First-principles data

At the hybrid DFT (HSE06) level, Be3HgS4 (P-43m) shows a calculated energy gap of 3.43 eV.
At the DFT (PBEsol) level, SbGaO2Se (P4mm) ((001) plane strained biaxially by -0.75%) shows a calculated energy gap of 0.66 eV.
At the PBEsol+SOC level, Fe6Ga2N (P4/mmm) ((001) plane strained biaxially by +2.4%) shows a calculated energy gap of 0.00 eV.
At the hybrid DFT (HSE06) level, CaSiF6 (calcium hexafluorosilicate) (R-3) (+1% strain applied along the [0001] axis) shows a calculated energy gap of 9.76 eV.